First-principles data

ScBr₂I (C2/m, no. 12) | r²SCAN+D3(BJ)-ATM+SOC (remark: doubtful) | effective mass of electrons 1.49 mₑ
MoFe4 (I4/mmm), (001) surface, 14.5 Å film | WC | vacuum work function 3.55 eV